r2SCAN+rVV10 run on non-polar orthorhombic (Pbcn) HfO2 with Sc on 6.25% of the cation sites and compensating vacancies on 1.56% of the O sites, clamped to the polar phase's (001) plane at 0% biaxial strain, in its own lowest orientation, one quasi-random Hf30Sc2O63 cell (remark: not checked against measurements) finished: energy above the polar Pca2_1 film = 94.8 meV per formula unit
r2SCAN run on BN in F-43m, C on N's site, net spin 0 μB at charge +1 and 1 μB at charge 0 (remark: one charge would lose its carrier to a band; such values missed their lab check) finished: effective vibrational energy ħΩ of the charge +1 state along the +1/0 configuration coordinate = 60 meV, Franck–Condon relaxation energy in charge state 0 after a vertical transition from charge state +1 = 0.37 eV, electron–phonon coupling strength (Huang–Rhys factor) in charge state 0, from the geometry of charge state +1 = 3.2, effective vibrational energy ħΩ of the charge 0 state along the +1/0 configuration coordinate = 94 meV, spectral width of the emission at T = 0 K (e⁻ capture, initial q = +1) = 0.57 eV
LAK on r2SCAN geometries run on amorphous 4:2:3 indium-gallium-zinc oxide, In atom (bonded to 5 O; 3.74 Å from the defect) at an O vacancy (charge 0; the missing O was bonded to 1 In, 1 Ga and 2 Zn; nearest metals Ga at 1.5 Å, Zn at 1.7 Å, Zn at 2.1 Å, In at 2.4 Å and Zn at 3.4 Å) (remark: such values missed their lab check, which had only other elements; a learned potential made the glass) finished: indium-115 quadrupolar coupling C_Q = 166 MHz
LDA run on layered hexagonal (held flat) AlN with Zn on 8.33% of the cation sites and Zr on 8.33% of the cation sites, clamped to the wurtzite phase's (0001) plane at +2% biaxial strain, one quasi-random Al40Zn4Zr4N48 cell (remark: not checked against measurements) finished: a-axis length = 3.209 Å, cell parameter c = 4.382 Å
r2SCAN ΔSCF on r2SCAN+rVV10 geometries run on TiN(111), with a full layer of NH in the places of the next N, surface N atom (bonded to 3 Ti, and to C of the adsorbate; 0.2 Å above the adsorbate-free surface's top heavy atom) beside intact adsorbed CO, coverage 1.08 per nm² (remark: its lab check passed, but had no case like this; an idealized termination; a bond of the surface opens) finished: N 1s core-level binding energy (CLBE, Fermi-level reference, aligned to one measured peak) = 399.33 eV, binding energy offset of the nitrogen 1s photoemission peak from the substrate's own peak = 2.11 eV, N 1s BE shift from the substrate line (initial-state part only) = 0.74 eV, screening component of the substrate-referenced nitrogen 1s binding-energy shift = 1.37 eV
BEEF-vdW on rev-vdW-DF2 geometries run on clean NiAl(110) surface, ordered monolayer of the carboxylic acid C12H25NO2 (R-COOH → RCOO* + ½ H2, R = 11-aminoundecyl), molecules packed at 3.46 per nm², 2 to a cell (remark: not checked against measurements) finished: ΔE_rxn per molecule (vs uncoated surface + gas, negative if favourable) = -2.19 eV, work function of the bare surface = 4.89 eV
r2SCAN+rVV10//rev-vdW-DF2 run on solid Cu(tfac)2, crystal of discrete molecules packed in P-1, 1 f.u. in the primitive cell (remark: the same calculation in rev-vdW-DF2 missed its lab check on differences between like compounds; melting and decomposition are ignored; a very soft mode may overstate the entropy and pressure) finished: log10 vapour pressure (Pa) at 125 °C = -0.5, log10 vapour pressure (Pa) at 175 °C = 1.6
r2SCAN+rVV10 run on hexagonal wurtzite Al0.67Sc0.33N(0001) slab between the Ti-terminated (111) surfaces of two TiN electrodes shorted together, 8 cation planes thick, ordered alloy with zigzag chains of the rarer cation, rock-salt TiN strained to fit the film, abrupt single-domain model, polarized from bottom to top, with one added H atom in the layer of cation plane 7 from the bottom, one per 55 Å², neutral cell, planes counted from the interface that the polarization points away from (remark: not checked against measurements; the electrode is strained by up to 5.6%) finished: out-of-plane polar shift between the cation and anion sublattices at cation layer 1 = 0.61 Å, out-of-plane polar shift between the cation and anion sublattices at cation layer 2 = 0.50 Å, out-of-plane polar shift between the cation and anion sublattices at cation layer 3 = 0.51 Å, out-of-plane polar shift between the cation and anion sublattices at cation layer 4 = 0.52 Å, out-of-plane polar shift between the cation and anion sublattices at cation layer 5 = 0.51 Å, out-of-plane polar shift between the cation and anion sublattices at cation layer 6 = 0.50 Å
CCSD(T)//ωB97X-D3(BJ) run on gas-phase dissociative electron attachment e⁻ + PMe2(SiMe3) → PMe2 + SiMe3⁻ (remark: not checked against measurements) finished: thermochemical threshold Eth(0 K) = 2.18 eV
HISS run on O vacancy with added S near the SiO2/Si(001) interface (model 2), distance from interface 1 into the Si: 0.8 Å (remark: one site in one model; shallow levels aren't counted) finished: charge state of lowest formation energy over the whole Si band gap = 0.00 e
optB88-vdW//rev-vdW-DF2 run on surface reaction AlI(a) → Al(a) + I(a) over Al/Co-terminated CoAl(110) precovered by P at 5.5 per nm², surface cell area 0.91 nm² (remark: the same calculation in rev-vdW-DF2 missed its lab check on clean surfaces' barriers; the clean surface's value is doubtful) finished: transition-state destabilisation relative to the clean surface, both energies referenced to the gas (positive = less stable) = 0.91 eV
rev-vdW-DF2 run on reaction SiH2I2* → SiHI2* + H* on Si-terminated CoSi2(111) precovered with 2.7 Me-amd per nm², 1.49 nm² cell, Me-amd: N,N'-dimethylacetamidinate (remark: not checked against measurements; the layer rearranges into a lower form than its reference; the layer rearranges into a higher form than its reference, and a lower one may exist; the layer has a lower arrangement that the search missed) finished: ΔEr (each adsorbed species calculated separately) = -0.71 eV
HSE06-D3(BJ)//r2SCAN+rVV10 run on amorphous SiO2 with 4.1 OH per nm², reaction O-H* + O-NbCl4* → (O)2NbCl3* + HCl (later ligand exchange; following O-H* + NbCl5 → O-NbCl4* + HCl; the grafted Nb is bonded to one O and one OH of the surface), 1.45 nm² cell (remark: not checked against measurements; one patch of a glass that a learned potential made) finished: ΔE_rxn (separated products) = 0.77 eV, reaction energy including product desorption, at the best site found = 0.64 eV, reaction energy with products still adsorbed = 0.41 eV, E_des of the gaseous product = 0.36 eV
r2SCAN run on an O vacancy with added H near the interface of Al2O3 on GaN(0001), 1.1 Å into the amorphous Al2O3 from interface 2, the N face, (000-1), of GaN against Al2O3 (remark: one site in one model; the defect moves or rebonds away from this site; a lower structure may be missing; the passivant doesn't stay bonded at the defect; includes a wider rearrangement of the stack; its depth differs with its charge; not checked against measurements) finished: hydrogen binding energy relative to the interstitial 5.1 Å inside amorphous Al2O3, with the Fermi level at the GaN conduction band minimum (positive if bound) = -0.02 eV
LAK on r2SCAN geometries run on amorphous In-Ga-Zn oxide (In:Ga:Zn = 1:4:1), O atom (bonded to 2 In, 1 Ga and 1 Zn; 3.88 Å from the defect) at an O vacancy holding two H (charge 0; as two H on metals; the missing O was bonded to 3 Ga and 1 Zn; nearest metals Ga at 1.7 Å, Ga at 2.0 Å, Ga at 2.4 Å, Zn at 2.7 Å and Ga at 3.5 Å) (remark: such values missed their lab check; a learned potential made the glass; the sign means little, as η is near 1) finished: NQCC C_Q for ¹⁷O = -3.04 MHz
DD-PBE0 on HSE06 geometries run on wurtzite gallium(III) nitride in P63mc, hexagonal, substitutional Mn on the Ga site paired with a Be interstitial, charge +1, spin 5/2, about Cs symmetry, nucleus: Mn with 4 N at 1.97 to 2.18 Å and 1 Be at 2.28 Å, part of the defect and with the most spin finished: local spin population from Voronoi analysis = 4.474 electrons
HSE06 run on monoclinic gallia, substitutional Ca on the Ga site paired with substitutional Li on the Ga site, most stable geometry for each charge state (remark: the supercell may bias an open shell's anisotropy; not checked against measurements) finished: min eig(Pij), elastic dipole tensor, q = -2, EF − E_VBM = 0 (positive for expansion) = 10.5 eV, middle principal elastic dipole moment at charge -2, Fermi level at VBM (sign convention: positive expands the crystal) = 15.4 eV, maximum principal elastic dipole, charge -2, EF − E_VBM = 0 (positive for expansion) = 18.5 eV
HSE06 run on zircon-type ZrSiO4, substitutional La on the Zr site paired with a vacancy on the O sublattice, charge 0, spin 1/2, about Cs symmetry, nucleus: La with 7 O at 2.31 to 2.45 Å, part of the defect, 3.62 Å from the atom with the most spin (remark: this charge is never the stable one; the isotropic part lacks core polarization) finished: isotropic part of the ¹³⁹La hyperfine tensor = 104 MHz, anisotropic HF constant b of ¹³⁹La (defined by A∥ = a + 2b) = 25.8 MHz
binary-encounter-Bethe (BEB) theory on Hartree-Fock orbitals with an ωB97M-V threshold run on gaseous SnClBr, name: bromochlorotin (remark: this method missed its lab check) finished: peak electron-impact TICS = 11.2 Å²
HSE06 on r2SCAN geometries run on BP (F-43m) with Si on 6.25% of the P sites (2.7×10²¹ cm⁻³), periodic array of neutral dopants, at the undoped r2SCAN lattice, no spin-orbit coupling (remark: this method missed its lab check) finished: hole conductivity effective mass = 0.445 m_0, plasma energy Ep without background dielectric screening = 2.88 eV
r2SCAN on HSE06 geometries run on monoclinic zirconium oxide, substitutional Cl on the O site paired with substitutional F on the O site, charge -1, spin 1/2, on the O site with 3 Zr at a mean 2.09 Å and the O site with 3 Zr at a mean 2.09 Å, about C1 symmetry, nucleus: Zr with 5 O at 2.11 to 2.27 Å, 1 F at 2.35 Å and 1 Cl at 2.41 Å, 4.52 Å from the atom with the most spin (remark: not checked against measurements; this charge is never the stable one) finished: e²qQ/h (⁹¹Zr) = -39.6 MHz
r2SCAN+rVV10 with HSE06 band edges run on indium(III) antimonide-I, Pd interstitial (remark: a lower state may be missing; a further charge may be stable; this method missed its lab check) finished: stable dopant charge state q (the only one) = 0.00 e
ωB97X-D3(BJ) run on transition state of the gas-phase oxidative addition Ru(chd)(CO)2 + HF → RuH(chd)F(CO)2, singlet path; chd: 1,3-cyclohexadiene finished: magnitude of the imaginary vibrational frequency = 1101 cm⁻¹, Hirshfeld fragment charge (first reactant) = 0.28 e
HSE06+D3(BJ)//r2SCAN+rVV10 run on In_6 on clean InP(110), putative global minimum, unreacted with the surface (remark: the same calculation in r2SCAN+rVV10 missed its lab check; the flat form isn't level) finished: island binding energy per atom with respect to well-separated adatoms (> 0 if bound) = 0.43 eV, binding energy per atom relative to free atoms (positive = bound) = 2.55 eV, energy to split into supported clusters of 4 and 2 atoms = 1.05 eV